Computed values

WMoS2Se2 (space group Cm), sheet, 3 layers by r2SCAN+D3(BJ) (remark: doubtful) -> electron effective mass 0.48 m_e
PbGeS3 (space group P21/c) by rev-vdW-DF2 -> volume 24.9 Å³/atom
ScZrGa2Ge2 (space group C2), Ti substituting for Sc, 1 in 6 by PBEsol -> density of states within about 0.4 eV of the Fermi level 0.416 states/eV per atom
trigonal MoTaS2Se2 (space group No. 156), neutral selenium-on-molybdenum antisite, supercell size: 24 atoms, reference: pure elements by PET-MAD-S 1.6 (machine-learned potential) (remark: doubtful: it includes the strain energy of another functional's geometry) -> formation energy 5.56 eV
rhombohedral Ni3C, (10-10) surface plane, film thickness 6.5 Å by PBEsol -> work function 4.91 eV
orthorhombic TaHfSi (space group No. 62), (010) surface plane, film thickness 3.6 Å by optB88-vdW (remark: doubtful: it includes the strain energy of another functional's geometry) -> surface energy 2.56 J/m2
rhombohedral HfTiCN (space group No. 160), substitutional lead impurity at the hafnium site, on 1 of 7 sublattice sites by TPSS -> density of states within about 0.4 eV of the Fermi level 0.317 states/eV per atom
monoclinic TiS3 (space group No. 11), nanosheet, 1-layer by PBE+D3(BJ) -> calculated band gap 0.29 eV [experiment: bulk TiS3 (P21/m): band gap = 1.3 eV]
TiTaSi4 (space group F222) by PBEsol -> lattice constant a 4.777 Å, lattice constant b 8.249 Å, lattice constant c 8.567 Å
hexagonal TiO2 (space group No. 180), (11-20) surface plane, film thickness 12.4 Å by r2SCAN+D3(BJ)-ATM -> ionization potential 7.63 eV [experiment: TiO2 (anatase, I41/amd): ionisation energy = 7.3 eV (valence band maximum relative to vacuum)]
orthorhombic Al3Cu2 (space group No. 71), (001) surface plane, film thickness 6.9 Å by PBEsol -> work function 3.99 eV
monoclinic WNbTe4 (space group No. 8) by PBE+D3(BJ) -> lattice constant a 13.52 Å, lattice constant b 3.585 Å, lattice constant c 6.195 Å
SiGe5N8 (space group Pm), neutral Ge vacancy (site 1 of 5), 28-atom cell by rSCAN -> net spin moment of the cell 4 μB, largest spin moment on one atom 0.787 μB
Ga5P2As3 (space group Cm), (010) surface, 3.9 Å film by PBEsol+D3 -> ionization potential 5.38 eV
monoclinic GaIn3Sb4 (space group No. 8) by LDA (remark: doubtful: it includes the strain energy of another functional's geometry) -> formation energy -0.08 eV/atom
Cr4SO3Br4, sheet by PBEsol (remark: doubtful) -> ionization potential 5.51 eV
Ag2As2S3Te2Se (space group Cm) by LDA (remark: doubtful: the cell and its end members may not have kept one structure) -> energy of mixing from Ag2As2S3Te3 and Ag2As2S3Se3 in the Cm structure 6.911 meV/atom
orthorhombic Al3Zn2 (space group No. 71), (010) surface plane, film thickness 21.3 Å by PBEsol -> mean distance to the nearest neighbour 2.763 Å, distance between the film's outermost nuclei 19.64 Å, shortest distance between two atoms 2.734 Å
tetragonal Zr2CuSb3 (space group No. 115), substitutional silicon impurity at the antimony site (5-fold site), 16.7% Si doping by LDA -> density of states within about 0.4 eV of the Fermi level 0.555 states/eV per atom
monoclinic Sn2Si4C5Ge (space group No. 6), substitutional aluminum impurity at the tin site (4-fold site), on 1 of 4 sublattice sites by r²SCAN -> substitution energy -1.37 eV
tetragonal CdSrSbF (space group No. 129), (100) surface plane, film thickness 4.4 Å by PBEsol -> electron affinity 3.25 eV
PtPd, (101) film, about 14 Å thick ({111} on the underlying cubic axes), with Co for the outermost Pt by PBEsol -> magnetic moment 0.56 μB/atom
SnSi2Ge3 (space group P3m1), (11-20) surface, 4.1 Å film, hydrogen-capped by LDA (remark: doubtful: it includes the strain energy of another functional's geometry) -> surface energy relative to the bulk and H2 molecules 0.070 J/m²
rhombohedral Al2GaInO6 (space group No. 146) by PBE -> lattice constant a 5.069 Å, lattice constant c 13.49 Å